Calculated properties

Calculations on the GaSb system under study with VASP (mBJ) yield a log10 of the direct electron Auger coefficient C_n of -30.16 cm⁶/s, a log10 of the direct hole-hole-electron Auger recombination coefficient of -28.58 cm⁶/s and an intervalley separation from Γ to the lowest X or L valley of 0.156 eV.